Computed values

According to LDA, Ge2Al2Te5 in P-3m1, No. 164 (+2.4% biaxial strain in the (0001) plane, other dimensions held) has a ΔE vs. the undeformed cell of 10.69 meV/atom and a half-trace of the in-plane stress tensor (compression negative) of 2.651 GPa. According to GGA-PBEsol, CdAu2Pr in Fm-3m, No. 225 (+1.5% biaxial strain in the (001) plane) (remark: not the ground state) has a ρ_calc of 12.51 g/cm3, an average nearest-neighbor distance of 3.034 Å, a minimum distance from Au to its nearest neighbors of 3.034 Å, a longest Au–neighbour distance in the first coordination sphere of 3.034 Å and a lattice strain perpendicular to the (001) planes of -2.060 %.